Computed values

r2SCAN meta-GGA predicts that Tl_In in monoclinic ScInF4 (space group C2/c) (substituted fraction x = 1/6) has a unit cell dimension a of 13.46 angstrom, a cell parameter along the b axis of 5.246 angstrom, a c lattice constant of 5.727 angstrom, an average bond length at the dopant site (4 nearest neighbors) of 2.760 angstrom and a volumetric strain based on volume per atom of 0.266 %.